DFT results

rVV10 predicts that Se$_{6}$Ti$_{2}$Zr (space group P-3m1, no. 164) (-3.6% strain applied along the [1-100] axis) has a density of states within about 0.2 eV of the Fermi level of 0.287 states/eV per atom, an energy relative to the unstrained cell of 9.387 meV/atom and a uniaxial stress, positive in tension of -3.583 GPa.